First-principles data

Compound & Case & Theory & Remark & Reaction energy (each species adsorbed separately) [eV] \\
\hline
surface reaction HCOOH* → HCO* + OH* on the (111) facet of Ir precovered with 1.9 acac nm⁻² & 1.61 nm² cell, acac: acetylacetonate & RPBE//rev-vdW-DF2 & not checked against measurements & 0.16 \\